crystal & space group & system & theory & work function φ [eV] \\
\hline
TiAuAl & F-43m & (110) surface, 12.8 Å film & WC & 4.11 \\
Ir4Co & I4/m & (110) surface, 8.4 Å film & DFT (PBEsol) & 5.25 \\